1. W₃Mo₄ (space group No. 42), at 2 GPa: MS-B86bl electronic DOS in a window of about ±0.2 eV centered on the Fermi energy 0.553 states/eV per atom
2. LaHgGa (space group No. 194): OFR2 electronic DOS in a window of about ±0.2 eV centered on the Fermi energy 0.695 states/eV per atom
3. MoPd3 (space group R-3m): hybrid DFT (HSE06) electronic DOS in a window of about ±0.2 eV centered on the Fermi energy 0.790 states/eV per atom, average v_F 4.896 10⁵ m/s
4. Sc₂Fe₂CoAl (space group No. 12), +2% biaxial strain in the (100) plane, other dimensions held: DFT (PBEsol) electronic DOS in a window of about ±0.2 eV centered on the Fermi energy 0.824 states/eV per atom, spin polarization P close to the Fermi level -14.02 %, largest single-site spin moment (m_max) 1.718 μ_B, strain energy 9.716 meV per atom, ⟨σ_∥⟩ (tension positive) 5.360 GPa